DFT results

crystal; symmetry; system; method; E_surf [J/m2]
CdHg3S2Te2; R3m; (11-20) surface, 6.6 Å film; DFT (PBEsol); 0.20